{"formula": "N dangling bond (backed by three Si) with S in place of the N near the interface of Si3N4 on Si(111)", "case": "5.1 Å into the amorphous Si3N4 from interface 1", "xc": "HSE06 hybrid DFT", "remark": "one site in one model; not checked against measurements", "passivation reaction energy (negative if exothermic) exchanging atoms with orthorhombic S8 and N2 molecules (Fermi level at mid-gap of Si) [eV]": 0.87}
{"formula": "S-substituted N dangling bond (two Si neighbours) near the Si₂N₂O/Si(001) interface", "case": "0.4 Å into the amorphous Si2N2O from interface 1", "xc": "r2SCAN meta-GGA", "remark": "one site in one model; the defect moves or rebonds away from this site; not checked against measurements", "passivation reaction energy (negative if exothermic) exchanging atoms with orthorhombic S8 and N2 molecules (Fermi level at mid-gap of Si) [eV]": 0.59}